DFT results

bare (0001) β-Si$_3$N$_4$, Zr atom (bonded to 4 N, and to 3 N of the surface) of intact adsorbed Zr(NMe2)4, at a coverage of 0.67/nm² by r2SCAN ΔSCF on r2SCAN+rVV10 geometries (remark: its lab check passed, but had no case like this; the surface is metastable, as it has a lower form; partly dissociated, with a bond stretched by over 18%; its calibration, in a metal, may not carry over; less sure for a transition metal in a compound) => Zr 3d5/2 binding energy (referenced to the vacuum level of the adsorbate-free surface, calibrated to one measured line) 187.09 eV